Computed values

crystal; space group; functional; remark; highest Γ-point phonon frequency [cm-1]
HgZn2SeTe2; I-4m2; PBEsol; without LO-TO splitting; 191